DFT results

formula & space group & case & functional & E_vac − E_F [eV] \\
\hline
Sc₃Se₂S₂ & C2/m, no. 12 & (311̄) slab & r²SCAN & 3.80 \\
NaAg₄Ga₂ & P4₂/mnm, no. 136 & (211) slab & r²SCAN & 4.01 \\
Nb6MoRu & I4/mmm & (103) surface & r2SCAN+rVV10 & 3.90 \\
Sc₃PS₂ & Immm, no. 71 & (103) slab & r²SCAN & 3.02 \\
Nb₅Ge₃B & P6₃/mcm, no. 193 & (0001) slab & r²SCAN & 3.56 \\
Th5Pd2 & C2/c & (11-1) surface & r²SCAN & 3.29 \\
L21 Ni₂VAl & - & (211) slab, NM calculation & r²SCAN & 4.32 \\
ZrW₇ & P4/mmm, no. 123 & (112) slab & r²SCAN & 4.65 \\
RuSn₄ & Ccce, no. 68 & (131) slab & GGA-PBEsol & 4.15 \\
YCuSb₂ & P4/nmm, no. 129 & (101) slab & GGA-PBEsol & 4.51 \\
Sc₂ZrTe₄ & C2/m, no. 12 & (001) slab & r2SCAN+rVV10 & 4.02 \\
Sr₂CuN₂ & I4/mmm, no. 139 & (110) slab & r²SCAN & 2.94 \\
Nb₈Re & I4/mmm, no. 139 & (100) slab & r²SCAN & 3.71 \\
Sc₂PbS & R3̄m, no. 166 & (101̄4) slab & r²SCAN & 3.65 \\
ScCrC2 & P63/mmc & (10-12) surface & r²SCAN & 3.58 \\
Fe₇GaAl₄ & Cm, no. 8 & (010) slab & r²SCAN & 4.48 \\
Ag₃GeTe₄ & I4̄2m, no. 121 & (103) slab & r2SCAN+rVV10 & 5.14 \\
HfP & Fm3̄m, no. 225 & (100) slab & r²SCAN & 3.69 \\
CaCu₄Al₈ & I4/mmm, no. 139 & (310) slab & r²SCAN & 4.15 \\
Y₂BC₂ & I4/mmm, no. 139 & (110) slab & GGA-PBEsol & 2.76 \\
ZnAl₂Si & P4/mmm, no. 123 & (311) slab & r2SCAN+rVV10 & 4.27 \\
SmRh & Pm3̄m, no. 221 & (211) slab & r²SCAN & 3.00 \\
Ho2Mg3Ni2 & Cmmm & (111) surface, no spin & r²SCAN & 3.64 \\
Pt₂Au & P3̄m1, no. 164 & (011̄1) slab & r²SCAN & 5.58 \\
Th5GeAs4 & Immm & (010) surface & r²SCAN & 3.03 \\
CaBi₂ & Cmcm, no. 63 & (131) slab & r²SCAN & 3.93 \\
Li₅Mg₂Ag₅ & C2/m, no. 12 & (110) slab & r²SCAN & 3.18 \\
Sc₆Fe₂Cd & Immm, no. 71 & (010) slab & r²SCAN & 2.92 \\
La3ZnGa2 & P-3m1 & (11-20) surface & r²SCAN & 2.87 \\
NaBa3O & Amm2 & (010) surface & r²SCAN & 2.28 \\
Pt₂Cu & Pnma, no. 62 & (203) slab & r²SCAN & 5.45 \\
Ba₂Ag₂Sn & C2/c, no. 15 & (311̄) slab & r2SCAN+rVV10 & 2.91 \\